When the elementary step SiCl<sub>2</sub>OH* → SiCl<sub>2</sub>* + OH* over the Si termination of hexagonal MoSi<sub>2</sub>(10-11) is calculated with harmonic transition-state theory on rev-vdW-DF2 (remark: this method missed its lab check on barriers), the decadic logarithm of the forward rate coefficient in s⁻¹ at 200 °C is 11.3, the decadic logarithm of the forward rate coefficient in s⁻¹ at 300 °C is 11.6, the decadic logarithm of the forward rate coefficient in s⁻¹ at 400 °C is 11.8 and the log10 of the backward rate constant in site⁻¹ s⁻¹ at 300 °C and unit coverages is 10.4.
When the recoil ejection of F from the surface of Si(111), with one H on each top Si atom, then modified (H replaced by F: 2.6 per nm²) (kick along the outward normal to the F atom, which has 1 F-Si bond to the surface and is outermost, 1.15 nm² cell at 0 K, one trajectory after a recoil of 6.659 eV) is calculated with r2SCAN molecular dynamics, the sphere-integrated magnetic moment on the F after 6.87 fs is 0.00 μB, the sphere-integrated magnetic moment on the F after 15.18 fs is 0.00 μB, the sphere-integrated magnetic moment on the F after 24.18 fs is 0.00 μB, the sphere-integrated magnetic moment on the F after 36.18 fs is 0.46 μB, the sphere-integrated magnetic moment on the F after 51.18 fs is 0.51 μB and the sphere-integrated magnetic moment on the F after 67.68 fs is 0.54 μB.
When CH<sub>3</sub>CCH* ⟶ CH<sub>3</sub>CC* + H* at the Al-terminated (110) facet of γ-phase TiAl is calculated with RPBE//rev-vdW-DF2 (remark: not checked against measurements), the reaction energy for separately adsorbed reactants and products is -0.24 eV.
We ran scalar-relativistic MP2 on an isolated pair of neutral Br and Cd atoms (lowest electronic state found, head-on collision, by centre-of-mass energy) (remark: not checked against measurements) and found that its distance of closest approach r<sub>0</sub> at E = 1000 eV is 0.662 angstrom and its distance of closest approach r<sub>0</sub> at E = 3000 eV is 0.4694 angstrom.